Formula & System & Functional & Entropy at 298 K and 1 bar relative to the separated reactants [J/(mol K)] & Total Hirshfeld charge on the first reactant's atoms [e] \\
\hline
reactant complex of the gas-phase silylation MoO2(acac)2 + SiH2Cl2 → MoO2(SiHCl2)(acac) + Hacac & singlet; Hacac: acetylacetone (enol), acac: acetylacetonate & ωB97X-D3(BJ) & -162.2 & 0.07 \\